DFT results

Task: estimate the r²SCAN+rVV10//rev-vdW-DF2 result for the reaction H2* → 2 H* on Ir(211) precovered with 2.2 (Cp) per nm² (1.82 nm² cell) (remark: the same calculation in rev-vdW-DF2 missed its lab check on clean surfaces' barriers; any barrier to entering the layer is left out; the saddle is mainly another motion than the bond's breaking).
Answer: apparent activation energy relative to the gas-phase reactant -0.07 eV

Task: estimate the RPBE//rev-vdW-DF2 result for the conversion of adsorbed dicarbonyl(cyclopentadienyl)ethylruthenium to Ru(C2H4)Cp(CO)2* + H* on Ru(10-15) precovered by 8.9 CO per nm² (A = 1.69 nm²) (remark: any barrier to entering the layer is left out).
Answer: apparent activation energy relative to the gas-phase reactant 3.41 eV

Task: estimate the r²SCAN+rVV10//rev-vdW-DF2 result for CH<sub>3</sub>CH<sub>2</sub>I* → CH<sub>3</sub>CHI* + H* on Rh(111) precovered with 3.0 CH<sub>2</sub>CHCH<sub>2</sub>/nm² (A = 1.01 nm²) (remark: the same calculation in rev-vdW-DF2 missed its lab check on clean surfaces' barriers; the barrier may be too high, as the path starts above the reactants' lowest state; any barrier to entering the layer is left out; the slab's lower magnetic state isn't used).
Answer: apparent activation energy relative to the gas-phase reactant -0.26 eV

Q: What does r²SCAN+rVV10//rev-vdW-DF2 give for the reaction Ni(dmap)2* → Ni(CH3N(CH3)CHCH(CH3)O)(dmap)* + H* on Ni/Si-terminated NiSi(111) precovered with 3.9 I per nm² (1.54 nm² cell, dmap: 1-dimethylamino-2-propoxide) (remark: the same calculation in rev-vdW-DF2 missed its lab check on clean surfaces' barriers; the barrier may be far too high, as the path may not begin at the reactant's lowest pose; the layer rearranges into a higher form than its reference, and a lower one may exist; any barrier to entering the layer is left out)?
A: The apparent activation energy relative to the gas-phase reactant is -1.73 eV.

Q: What does r²SCAN+rVV10//rev-vdW-DF2 give for the reaction MoO2Br2* → MoOBr2* + O* on Mo(321) precovered with 10.8 H per nm² (1.11 nm² cell) (remark: the same calculation in rev-vdW-DF2 missed its lab check on clean surfaces' barriers; further bonds break past the saddle)?
A: The apparent activation energy relative to the gas-phase reactant is -5.06 eV and the TS energy shift, covered minus clean surface, gas-referenced is 1.90 eV.

Q: What does r²SCAN+rVV10//rev-vdW-DF2 give for the reaction WBr5* → WBr4* + Br* on Si-terminated tetragonal WSi2(112) precovered with 4.8 CH3 per nm² (A = 1.24 nm²) (remark: the same calculation in rev-vdW-DF2 missed its lab check on clean surfaces' barriers; the surface itself rearranges; the layer rearranges into a higher form than its reference, and a lower one may exist; any barrier to entering the layer is left out)?
A: The apparent activation energy relative to the gas-phase reactant is -0.69 eV.